Simulation summary

gaseous IrH(CO)4, name: tetracarbonylhydridoiridium | ωB97M-V without VV10//ωB97X-D3(BJ) (remark: not checked against measurements) | static electronic polarizability (αxx + αyy + αzz)/3: 14.6 Å³
gaseous RuH(PF3)3, name: hydridotris(trifluorophosphine)ruthenium | ωB97M-V without VV10//ωB97X-D3(BJ) (remark: not checked against measurements) | static electronic polarizability (αxx + αyy + αzz)/3: 16.1 Å³
gaseous AlMe2(NCO), name: (isocyanato)dimethylaluminium | ωB97M-V without VV10//ωB97X-D3(BJ) (remark: not checked against measurements) | static electronic polarizability (αxx + αyy + αzz)/3: 10.7 Å³
gaseous In(NMe3), name: (trimethylamine)indium | ωB97M-V without VV10//ωB97X-D3(BJ) (remark: not checked against measurements) | static electronic polarizability (αxx + αyy + αzz)/3: 19.4 Å³
gaseous B(NH3), name: ammineboron | ωB97M-V without VV10//ωB97X-D3(BJ) (remark: not checked against measurements) | static electronic polarizability (αxx + αyy + αzz)/3: 7.28 Å³
gaseous Bi(NH2)2, name: diamidobismuth | ωB97M-V without VV10//ωB97X-D3(BJ) (remark: not checked against measurements) | static electronic polarizability (αxx + αyy + αzz)/3: 10.3 Å³
gaseous Al(CH2SiMe3)Cl2, name: dichloro(trimethylsilylmethyl)aluminium | ωB97M-V without VV10//ωB97X-D3(BJ) (remark: not checked against measurements) | static electronic polarizability (αxx + αyy + αzz)/3: 18.6 Å³
gaseous Ru(EtCp)Me(CO)2, name: dicarbonyl(ethylcyclopentadienyl)(methyl)ruthenium | ωB97M-V without VV10//ωB97X-D3(BJ) (remark: not checked against measurements) | static electronic polarizability (αxx + αyy + αzz)/3: 22.6 Å³